First-principles data

ordered Ba0.25Sr0.75Ag (Pm, monoclinic) / r²SCAN / elastic constant (C46): -0.4 GPa
WPd6Ga (P4/mmm, tetragonal) / r²SCAN / energy of formation: -0.2 eV per atom
Sc5TiNi6 (Immm, orthorhombic) / r²SCAN / permittivity at 633 nm (ε1): -0.08 / permittivity at 633 nm (ε2): 9.1
TiWMn2 (Fm-3m, cubic) / r²SCAN / volume: 13 Å³ per atom